bare Ir(111), Si atom (bonded to N and 3 C) of intact adsorbed SiMe3(NMe2), coverage 0.98 per nm² | RPBE ΔSCF on r2SCAN+rVV10 geometries (remark: not checked against measurements) | core-level Si 2p3/2 binding-energy shift (relative to Si bonded to N and 3 C in gaseous SiMe3(NMe2), after adding the adsorbate-free surface's work function): 0.35 eV
hydroxylated α-Al2O3(0001), with 15.3 bridging OH per nm², band of the Hf-Cl stretch of Cl bonded to Hf (one mode per cell) at the reacting site after the step O-H* + O-HfCl3* → (O)2HfCl2* + HCl (earlier: HfCl4 binds at O-H and loses Cl as HCl), 1.4 nm² cell | r2SCAN+rVV10 (remark: the product may have lower forms; less sure, as it couples to atoms that were held) | relative weight of the specified vibration in the band: 62 %
HfCl4 adsorbed on bare In0.5Ga0.5As(110), coverage 0.69 per nm², intact | HSE06-D3//r2SCAN+rVV10 (remark: the same calculation in r2SCAN+rVV10 missed its lab check; the alloy is an ordered stand-in) | adsorption energy (negative if bound): -1.56 eV
single interstitial Zn atom in a-MgAl2O4, for q = 0, averaged over cells with only the lowest-energy site of each counted | r2SCAN+rVV10 on r2SCAN geometries (remark: not checked against measurements; a learned potential made the glass) | heat of solution relative to bulk Zn: 1.90 eV | E_sol (ref. free Zn atom): 0.22 eV